* NbAg (space group Pmma): PET-OMAD-S (machine-learned potential) volume 17.0 Å³ per atom
* InBNSb (space group P3m1): r²SCAN volume 17.4 Å³ per atom
* Hf2CrN3 (space group C2/c): MACE-MPA-0 (machine-learned potential) bulk modulus 211 GPa
* Li2RhAl (space group F-43m), +2.4% uniaxial strain along [110]: GGA-PBEsol density of states within about 0.2 eV of the Fermi level 0.332 states/eV per atom, mean Fermi velocity 7.725 10⁵ m/s, energy relative to the unstrained cell 3.119 meV/atom, uniaxial stress, positive in tension 2.971 GPa
* WS2, atomically thin sheet, +0.5% uniaxial strain along a shortest lattice vector: HSE calculated smallest direct gap 2.266 eV
* ordered YSc0.5Ga0.5N2 (space group P4mm), on the lattice of Y2ScInN4: GGA-PBEsol mean distance to the nearest neighbour 2.194 Å, mean distance from the Ga site to its 6 nearest neighbours 2.333 Å
* Zn2HfSnO6 (space group R3): GGA-PBEsol (remark: without LO-TO splitting) highest zone-center phonon frequency 720 cm⁻¹
* Cd3Ga2SnO8 (space group Cm), +2.4% biaxial strain in the (001) plane: HSE06@PBE calculated band gap 2.01 eV
* BaAg2ZrTe4 (space group Cmm2), at 1 GPa: MACE-MPA-0 (machine-learned potential) (remark: without LO-TO splitting) highest zone-center phonon frequency 226 cm⁻¹
* Sr2TiRuO6 (space group P4/mbm), +2% biaxial strain in the (001) plane: SevenNet-l3i5 (machine-learned potential) volume 12.7 Å³ per atom
* LaScO3 (space group R-3c), at 2 GPa: GGA-PBE hole mass (harmonic mean over directions) 0.833 m_e
* GeBi3SbTe7 (space group P3m1), at 2 GPa: DFT-LDA (remark: doubtful: the gap is so narrow that the bands may be inverted) mean electron effective mass 0.10 electron masses
* Rb2Mg2SbBi (space group P4mm): PBEsol+D3 volume 33.3 Å³ per atom
* TiTaCo6 (space group P4/mmm): SCAN volume 11.3 Å³ per atom
* ReSSe (space group P3m1): GGA-PBEsol (remark: doubtful: it includes the strain energy of another functional's geometry) formation energy -0.24 eV per atom
* ordered AlTe0.5Se0.25S0.25 (space group P3m1), +1.5% biaxial strain in the (0001) plane: GW (G0W0 from PBEsol) calculated band gap 1.44 eV